1. Mg1 O1, substitutional F impurity at the O site paired with a substitutional Ti impurity at the Mg site, charge 0, spin 3/2, about Cs symmetry, nucleus: Mg with 5 O at 2.03 to 2.13 Å, 2.93 Å from the atom with the most spin, mean of 2 alike: PBEsol on HSE06 geometries quadrupole coupling eQVzz/h of ²⁵Mg 4.93 MHz, net spin on the atom (in its Voronoi cell) 0.083 electrons